r2SCAN+rVV10 predicts that the reaction [C3H5O]* + MoCl5 → Cl* + [C3H5O]MoCl4 at a full inhibitor layer of acetone (bound by acetone → C3H5O* + ½ H2; 4.7 per nm²) on bare W(110) slab (1.48 nm² supercell) has a net Bader charge of the reacting W atom at the TS of 0.24 e, a net Bader charge of the reacting O atom at the TS of -1.19 e, a net Bader charge of the reacting Mo atom at the TS of 1.87 e and a net Bader charge of the reacting Cl atom at the TS of -0.63 e.